Calculations on monoclinic ordered W0.75Mo0.25TiSi2 (space group No. 6) (+1.6% equibiaxial strain in (010)) with LAK yield a density of states N(E) averaged over approximately EF ± 0.4 eV of 0.584 states/eV per atom.

With r2SCAN meta-GGA, we obtain for tetragonal Mo9PtNiCu (space group No. 99) a density of states N(E) averaged over approximately EF ± 0.4 eV of 0.725 states/eV per atom.

Calculations on orthorhombic Fe2CoPtB2 (space group No. 28) with r2SCAN+rVV10 yield a density of states N(E) averaged over approximately EF ± 0.4 eV of 0.525 states/eV per atom, a spin polarization ratio near the Fermi energy of -49.16 % and a largest local spin magnetic moment μ_spin of 2.748 μ_B.

Calculations on hexagonal cobalt monotelluride (space group No. 194) with WC yield a density of states N(E) averaged over approximately EF ± 0.4 eV of 0.922 states/eV per atom.

With DFT (PBEsol), we obtain for orthorhombic BaCuCoAs2 (space group No. 22) a density of states N(E) averaged over approximately EF ± 0.4 eV of 0.786 states/eV per atom and a largest local spin magnetic moment μ_spin of 0.725 μ_B.

With r2SCAN meta-GGA, we obtain for orthorhombic ordered Zr0.125Hf0.875Si (space group No. 47) (under an applied pressure of 16 GPa) a density of states N(E) averaged over approximately EF ± 0.4 eV of 0.389 states/eV per atom.

With DFT-LDA, we obtain for CoNi3Si8 (space group C2/m) (+2% biaxial strain in the (100) plane) a density of states N(E) averaged over approximately EF ± 0.4 eV of 0.223 states/eV per atom.

Calculations on monoclinic Hf2TiMoSi2 (space group No. 11) (-2.4% equibiaxial strain in (010)) with DFT (PBE) yield a density of states N(E) averaged over approximately EF ± 0.4 eV of 0.588 states/eV per atom, a spin polarization ratio near the Fermi energy of -8.91 %, a largest local spin magnetic moment μ_spin of 0.324 μ_B, an energy relative to the unstrained structure of 15.89 meV/atom and a half-trace of the in-plane stress tensor (compression negative) of -6.068 GPa.